Calculated properties

formula & system & functional & remark & initial-state In 1s binding-energy shift (relative to its element's mean in the defect-free film) [eV] & initial-state In 1s binding-energy shift (relative to the same atom without the defect) [eV] \\
\hline
amorphous InGaZnO$_4$ with a low mass density of 4.75 g cm⁻³ & In atom (bonded to 5 O; 3.60 Å from the defect) at an O vacancy (charge 0; the missing O was bonded to 2 Ga and 1 Zn; nearest metals Ga at 2.1 Å, Ga at 2.4 Å, Zn at 2.6 Å, In at 3.6 Å and In at 3.6 Å) & DFT (r2SCAN) & not checked against measurements; a learned potential made the glass; with the core hole its sign may differ & 0.03 & 0.23 \\